| Formula | Case | Method | Remark | Result |
|---|---|---|---|---|
| amorphous multicomponent oxide with In, Ga and Zn cations in a mole ratio of 4:2:3 | O atom (neighbours Ga at 1.82 Å (which has 4 O), Zn at 2.01 Å (5 O), In at 2.03 Å (5 O)), defect-free, quenched sample 4 | LAK ΔSCF on r²SCAN geometries | not checked against measurements; a learned potential made the glass | core-level O 1s binding-energy shift (relative to its element's mean in the defect-free film) 0.03 eV |
| a free-standing (112) film of 8 cation layers cut from tetragonal (P42/nmc) Hf0.5Zr0.5O2 | indexed on a 3.6 × 3.6 × 5.2 Å cell, Hf and Zr in alternate planes, bare | HSE06 on r²SCAN+rVV10 geometries | not checked against measurements; the film left that phase as it relaxed, and what it became depends on the search; the k-mesh can miss a band edge | ionisation energy (mean of both faces) 6.51 eV; electron affinity (mean of both faces) 1.42 eV; calculated band gap (counting any surface states) 5.10 eV |
| MoCl5···SiF2 reactant complex on the gas-phase insertion pathway to Mo(SiClF2)Cl4 | doublet | ωB97M-V//ωB97X-D3(BJ) | not checked against measurements | enthalpy at 298 K relative to the separated reactants -25.7 kJ/mol |
| amorphous form of Ga2O3 | O atom (neighbours Ga at 1.83 Å (which has 4 O), Ga at 1.92 Å (3 O), Ga at 1.94 Å (4 O); 2.78 Å from the defect) at an O vacancy holding one H (charge 0; as H on metal; the missing O was bonded to 3 Ga; nearest metals Ga at 1.8 Å, Ga at 1.9 Å, Ga at 2.1 Å, Ga at 3.1 Å and Ga at 3.3 Å) | LAK on r²SCAN geometries | not checked against measurements; a learned potential made the glass; this form is never the stable one in HSE06 | isotropic ¹⁷O hyperfine coupling -41.9 MHz; principal ¹⁷O hyperfine value (smallest in size) -34.5 MHz; principal ¹⁷O hyperfine value (middle in size) -34.7 MHz; principal ¹⁷O hyperfine value (largest in size) -56.4 MHz |